First-principles data

RbLuF$_{4}$ (space group Pnma, orthorhombic) | a learned potential, on a structure that the potential relaxed and DFT didn't | MLIP-relaxed volume (no DFT relaxation) 18.95 A^3/atom | MLIP formation energy (MLIP-relaxed structure, no DFT relaxation) -3.931 eV/atom | MLIP energy above competing phases (MLIP-relaxed structure, no DFT relaxation) 49 meV/atom
Na$_{4}$B$_{2}$O$_{5}$ (space group C2/c, monoclinic) | a learned potential, on a structure that the potential relaxed and DFT didn't | MLIP-relaxed volume (no DFT relaxation) 11.13 A^3/atom | MLIP formation energy (MLIP-relaxed structure, no DFT relaxation) -2.358 eV/atom | MLIP energy above competing phases (MLIP-relaxed structure, no DFT relaxation) -13 meV/atom
KHgSnF$_{6}$ (space group C2/m, monoclinic) | a learned potential, on a structure that the potential relaxed and DFT didn't | MLIP-relaxed volume (no DFT relaxation) 17.21 A^3/atom | MLIP formation energy (MLIP-relaxed structure, no DFT relaxation) -2.493 eV/atom | MLIP energy above competing phases (MLIP-relaxed structure, no DFT relaxation) 26 meV/atom
CaLu$_{3}$Sb$_{2}$O$_{4}$ (space group Amm2, orthorhombic) | a learned potential, on a structure that the potential relaxed and DFT didn't | MLIP-relaxed volume (no DFT relaxation) 19.30 A^3/atom | MLIP formation energy (MLIP-relaxed structure, no DFT relaxation) -2.805 eV/atom | MLIP energy above competing phases (MLIP-relaxed structure, no DFT relaxation) 152 meV/atom
Na5HP2O8 (space group Pm) | a learned potential, on a structure that the potential relaxed and DFT didn't | MLIP-relaxed volume (no DFT relaxation) 12.79 A^3/atom | MLIP formation energy (MLIP-relaxed structure, no DFT relaxation) -2.338 eV/atom | MLIP energy above competing phases (MLIP-relaxed structure, no DFT relaxation) 42 meV/atom
CsPtHg (space group P2$_{1}$/m, monoclinic) | a learned potential, on a structure that the potential relaxed and DFT didn't | MLIP-relaxed volume (no DFT relaxation) 30.07 A^3/atom | MLIP formation energy (MLIP-relaxed structure, no DFT relaxation) -0.103 eV/atom | MLIP energy above competing phases (MLIP-relaxed structure, no DFT relaxation) 92 meV/atom